DFT results

* Ir₂LaSrGe₄ (Amm2), (010)-oriented surface, 11.0 Å film: r2SCAN work function 3.8 eV